Within DD-RSH-CAM, IrAsSe (P213, no. 198) is found to have a theoretical band gap of 2.1 eV. Mo3Cu (P2/m, no. 10) (lattice parameters set to Mo3Ag values) was studied in PBEsol, where its lowest q = 0 optical phonon frequency ν_opt (minus sign if imaginary) equals 65.06 cm-1. La2SbTe (P4/mmm) was studied in PET-OMat-S (machine-learned potential), where its lowest q = 0 optical phonon frequency ν_opt (minus sign if imaginary) equals 52.64 cm-1. Within HSE06, MgFeGa (I4mm) (remark: not the ground state; doubtful) is found to have an incompressibility of 57 GPa. AgGa5Te8 (P-42m, no. 111) was studied in PBEsol (remark: doubtful: the gap is so narrow that the bands may be inverted), where its hole effective mass (harmonic mean over directions) equals 0.573 m_0. chalcopyrite-type ZnSiP2 was studied in SOGGA11, where its volume equals 19 Å³ per atom. Within PBEsol, La5PdSn2 (I4/mmm) is found to have a D_calc of 7.711 g cm⁻³, an average nearest-neighbour interatomic distance of 3.364 Å, a unit-cell parameter a of 7.014 Å, a c of 9.091 Å, an average distance d_avg from Pd to the 12 nearest atoms of 3.411 Å and an average distance d_avg from La to the 12 nearest atoms of 3.411 Å. Si2ZrTiO8 (Cmm2) was studied in HSE06, where its volume equals 10 Å³ per atom. SrCa2Au3 (P4/mmm) was studied in PBEsol, where its density of states within about 0.2 eV of the Fermi energy equals 0.646 states/eV per atom, its arithmetic mean of the Voigt and Reuss shear moduli equals 22.57 GPa, its Young's modulus E in the Hill approximation equals 59.39 GPa, its elastic stiffness constant C11 equals 79.42 GPa, its elastic stiffness constant C12 equals 39.17 GPa and its elastic stiffness constant C13 equals 42.45 GPa. Within PET-OMat-S (machine-learned potential), PdPt5Fe2 (I4/mmm, no. 139) (remark: not the ground state) is found to have an E_form of -0.2 eV/atom. AuAs (P21/m, no. 11) was studied in PBEsol, where its mean distance d_avg of the 6 nearest atoms from the As site equals 2.712 Å. FeF4 (Cmmm, no. 65) (uniaxial [100] strain of +1.5%) was studied in r2SCAN+rVV10 (remark: not the ground state), where its c equals 3.002 Å, its D_calc equals 3.634 g cm⁻³, its average nearest-neighbour interatomic distance equals 1.795 Å, its minimum first-shell coordination distance d_min of F equals 1.703 Å and its longest F–neighbour distance in the first coordination sphere equals 1.934 Å. Within PBEsol, L12 Pt3Ni is found to have a maximum spin magnetic moment on a single atom of 0.710 μB. In4LaY (F-43m) was studied in WC, where its density of states within about 0.2 eV of the Fermi energy equals 0.582 states/eV per atom, its arithmetic mean of the Voigt and Reuss shear moduli equals 33.25 GPa, its Young's modulus E in the Hill approximation equals 85.31 GPa, its elastic stiffness constant C11 equals 114.6 GPa, its elastic stiffness constant C12 equals 40.85 GPa and its elastic stiffness constant C44 equals 31.04 GPa. Within r2SCAN, WIr2Si2 (P-3m1, no. 164) is found to have a ρλ along the c-axis of 9.038 10⁻¹⁶ Ω m². Within r2SCAN+rVV10, Sr2IrSnN2 (Pmmm) is found to have a density of states within about 0.2 eV of the Fermi energy of 0.235 states/eV per atom. Within r2SCAN, NaNbS2 (P-6m2, no. 187) is found to have a lattice thermal conductivity at room temperature, averaged over x, y and z of 14.71 W/(m·K), an in-plane (⊥ c) lattice thermal conductivity at room temperature of 19.38 W/(m·K), a lattice contribution to the c-axis thermal conductivity at room temperature of 5.351 W/(m·K) and a mean phonon thermal conductivity κph at room temperature, excluding phonon-isotope scattering of 14.77 W/(m·K). Within MACE-MPA-0 (machine-learned potential), Ti3RuZnCd (I4/mmm, no. 139) is found to have an E_form of -0.2 eV/atom. Na2Li2TiO4 (C2/m, no. 12) was studied in PBEsol, where its theoretical band gap equals 2.6 eV. BiSbS3 (Pmn21, no. 31) was studied in r2SCAN+D3(BJ), where its volume equals 25 Å³ per atom. HfPdCuGa2 (I-4m2, no. 119) (lattice parameters set to HfPdCuSi2 values) was studied in LDA, where its theoretical band gap equals 0.0 eV. Within vdW-DF-cx, SnGe8Si3 (Pmm2, no. 25) (remark: doubtful: it includes the strain energy of another functional's geometry) is found to have an E_form of 0.0 eV/atom. Within r2SCAN, Pt2AlGa (P4/mmm, no. 123) is found to have a volume of 15 Å³ per atom. Within PBEsol+DMFT, CuBi2CrO6 (C2/m, no. 12) is found to have a largest long-lived d-shell local moment in the paramagnetic state of 2.069 μB and a max. instantaneous d moment of 2.445 μB. Within r2SCAN+rVV10, Ta2MoIr (P4/mmm) is found to have an E_form of -0.4 eV/atom. Rb2CsTcO4 (I-4, no. 82) was studied in r2SCAN+D3(BJ), where its εs equals 9. NaLiCdO2 (P3m1) (+1.5% biaxial strain in the (11-20) plane) was studied in r2SCAN, where its lowest q = 0 optical phonon frequency ν_opt (minus sign if imaginary) equals 117.1 cm-1, its average high-frequency dielectric constant equals 3.885 and its polarization-averaged long-wavelength refractive index equals 1.971. LaScGa2 (P4/mmm, no. 123) (uniaxial [001] strain of +1%) was studied in HISS, where its volume equals 23 Å³ per atom. Ni6In2C (Fm-3m, no. 225) was studied in PBEsol, where its E_form equals -0.2 eV/atom. beta-Al2TiO5 (Cmcm, no. 63) (uniaxial [010] strain of +2.4%) was studied in r2SCAN, where its εs equals 16. Within HSE06, LaTi2GaC (P4/mmm, no. 123) (remark: doubtful) is found to have an E_form of -0.3 eV/atom. YV2Ga2 (I4/mmm, no. 139) (pressure: 10 GPa) was studied in HSE06, where its volume equals 16 Å³ per atom.